Simulation summary

crystal	symmetry	lab value	method	result
Li4(OH)3Cl	P21/m	-	hybrid DFT (HSE06)	theoretical direct gap E_g^dir 6.51 eV; theoretical band gap with SOC 6.51 eV
rhombohedral ZnHfPN	R-3m	-	hybrid DFT (HSE06)	theoretical direct gap E_g^dir 1.68 eV; theoretical band gap with SOC 0.79 eV; theoretical lowest direct energy gap with spin–orbit effects 1.63 eV
monoclinic WO5P	C2/c	-	hybrid DFT (HSE06)	theoretical direct gap E_g^dir 1.18 eV
KIrCl2F4	P42/mcm	-	hybrid DFT (HSE06)	theoretical direct gap E_g^dir 1.62 eV
trigonal VZnNaF6	P-31c	-	hybrid DFT (HSE06)	theoretical direct gap E_g^dir 3.72 eV
monoclinic Ta2Bi2CaO9	C2/m	-	hybrid DFT (HSE06)	theoretical direct gap E_g^dir 4.15 eV; theoretical band gap with SOC 3.55 eV; theoretical lowest direct energy gap with spin–orbit effects 4.16 eV
orthorhombic GaKGeSe3	Cmcm	-	hybrid DFT (HSE06)	theoretical direct gap E_g^dir 1.36 eV; theoretical band gap with SOC 0.97 eV
trigonal TiAgRbCl6	P312	-	hybrid DFT (HSE06)	theoretical direct gap E_g^dir 2.53 eV; theoretical band gap with SOC 2.46 eV
monoclinic Sc4N2S3	C2/m	-	hybrid DFT (HSE06)	theoretical direct gap E_g^dir 2.45 eV; theoretical band gap with SOC 2.41 eV
orthorhombic Sb2Se3	-	smallest direct gap = 1.22 eV, band gap = 1.2 eV (orthorhombic, 0 K, approximate)	hybrid DFT (HSE06)	theoretical direct gap E_g^dir 1.44 eV; theoretical band gap with SOC 1.31 eV; theoretical lowest direct energy gap with spin–orbit effects 1.33 eV
orthorhombic CdCaSrP2	Cmc2_1	-	hybrid DFT (HSE06)	theoretical direct gap E_g^dir 1.88 eV; theoretical band gap with SOC 1.74 eV
orthorhombic Cu3Y2RbS5	Cmcm	-	DFT (r2SCAN)	theoretical direct gap E_g^dir 1.75 eV
tetragonal Be4FrAs3	P4/mmm	-	hybrid DFT (HSE06)	theoretical direct gap E_g^dir 1.32 eV; theoretical band gap with SOC 1.02 eV; theoretical lowest direct energy gap with spin–orbit effects 1.19 eV
Ac2AsH3	C2/m	-	hybrid DFT (HSE06)	theoretical direct gap E_g^dir 1.91 eV; theoretical band gap with SOC 1.73 eV; theoretical lowest direct energy gap with spin–orbit effects 1.88 eV
monoclinic PuNa2O3	C2/c	-	hybrid DFT (HSE06)	theoretical direct gap E_g^dir 3.03 eV
triclinic CaS2O7	P-1	-	hybrid DFT (HSE06)	theoretical direct gap E_g^dir 7.70 eV; theoretical band gap with SOC 7.68 eV
PbCo2Cl6	C2/m	-	hybrid DFT (HSE06)	theoretical direct gap E_g^dir 3.99 eV; theoretical band gap with SOC 3.75 eV
RbK2AmV2O8	P-3m1	-	DFT (r2SCAN)	theoretical direct gap E_g^dir 0.69 eV; theoretical band gap with SOC 0.36 eV
orthorhombic TaAgRb2S4	Fddd	-	hybrid DFT (HSE06)	theoretical direct gap E_g^dir 3.50 eV; theoretical band gap with SOC 3.48 eV; theoretical lowest direct energy gap with spin–orbit effects 3.48 eV
CoAl2F9	C2/m	-	hybrid DFT (HSE06)	theoretical direct gap E_g^dir 3.96 eV
RbCdB3O6	C2/c	-	hybrid DFT (HSE06)	theoretical direct gap E_g^dir 5.58 eV; theoretical band gap with SOC 5.51 eV
monoclinic USr2Rb3O6	C2/m	-	hybrid DFT (HSE06)	theoretical direct gap E_g^dir 3.66 eV
orthorhombic AcP3N6	Ibam	-	hybrid DFT (HSE06)	theoretical direct gap E_g^dir 3.05 eV; theoretical band gap with SOC 2.79 eV; theoretical lowest direct energy gap with spin–orbit effects 3.05 eV
orthorhombic MoLi5Br8	Cmmm	-	r²SCAN+U	theoretical direct gap E_g^dir 3.62 eV